Simulation summary

Formula	Symmetry	Method	Result
C10H15NO3	P21	HSE	calculated minimum direct band gap 6.16 eV; bandgap calculated with spin–orbit coupling (SOC) 6.08 eV
HgCaO2	R-3m	r²SCAN + SOC	E_g (r2SCAN+SOC) 2.80 eV
Ba3B2Se6	C2/m	r²SCAN+rVV10 shifted to the HSE06 gap	refractive index for 589 nm light polarised at an angle of 27° to the a-axis 2.18; 589 nm refractive index for polarization 16° off the c-axis 2.53; index of refraction for b-polarized light (589 nm) 2.56
Zn2RuMn	I4/mmm	r²SCAN	volume-normalized absorption cross section of a small nanosphere in water (400–700 nm) 13 μm²/μm³; volume-normalized absorption cross section of a small nanosphere in water (700–1350 nm) 6.5 μm²/μm³
Zr6As2O	C2/m	r²SCAN	principal EFG component V_zz at the As site 5.22 ×10²¹ V/m²; η of the EFG at As 0.67; magnitude of e²qQ/h at the As site 39.3 MHz; highest ν_NQR(As) 21.0 MHz; principal EFG component V_zz at the O site 2.07 ×10²¹ V/m²; η of the EFG at O 0.45
Sc2Pt2Zn	P4/mbm	r²SCAN	resistivity × MFP, worst axis 15.6 ×10⁻¹⁶ Ω m²
HfAg3F7	Cm	r²SCAN	r2SCAN band gap before spin-orbit correction 2.04 eV
KAu2O4	I41/a	r²SCAN	DOS at the Fermi level 0.32 per eV per atom